Calculated properties

compound; space group; case; method; remark; result
Sc4TiIr5 (101); P4/mmm; 12.2 Å thin film; DFT (LDA); -; work function 3.04 eV
HfAuAl; P31m; -; DFT (r2SCAN); -; "lattice constant a 6.777 Å; lattice constant c 4.108 Å"
NbZn2Ga; P4/mmm; neutral Nb vacancy, 32-atom cell, from the pure elements; BEEF-vdW; doubtful: it includes the strain energy of another functional's geometry; formation energy 1.11 eV
Al2SnTe; I-42d; -; TASK; -; hole mass (harmonic mean over directions) 0.527 m_e
V3W2Mo3 (010); Immm; 8.7 Å thin film; DFT (r2SCAN); -; "mean distance to the nearest neighbour 2.615 Å; distance between the film's outermost nuclei 6.517 Å; shortest distance between two atoms 2.567 Å"
half-Heusler TiPtGe; -; point defect Mg_Ge, site fraction 1/8; r2SCAN+rVV10; -; substitution energy 1.90 eV
Pt5Ni4 (110); I4/mmm; 11.3 Å thin film; DFT (PBEsol); -; work function 5.52 eV
TiBi4; C2/c; point defect Zr_Ti, site fraction 1/6; HSE12s; -; density of states within about 0.4 eV of the Fermi level 0.534 states/eV per atom
Co3Ni4Al7; Pm; -; DFT (PBEsol); -; density of states within about 0.4 eV of the Fermi level 0.545 states/eV per atom
Pb3Sn2S4Se (110); I4mm; 11.7 Å thin film; BEEF-vdW; -; ionization potential 4.17 eV
Hf5IrNi2; Fmmm; neutral point defect Va_Ir, supercell size: 32 atoms; DFT (LDA); -; density of states within about 0.4 eV of the Fermi level 1.059 states/eV per atom
Pd2AuAg2In2 (100); C2/m; 9.1 Å thin film; r2SCAN+D3(BJ)-ATM; -; theoretical band gap 0.00 eV
Co2Ni; I41/amd; -; DFT (r2SCAN); doubtful: it includes the strain energy of another functional's geometry; formation energy -0.02 eV per atom
YAu4Sn (110); P4/mmm; 10.3 Å thin film; HSEsol; -; work function 4.16 eV
Fe3Co2Ni3; P3m1; -; DFT (r2SCAN); -; formation energy 0.03 eV per atom
Fe2CoNi; R3m; (11-20) surface, 4.9 Å film; DFT (LDA); -; net magnetic moment 1.99 μB per atom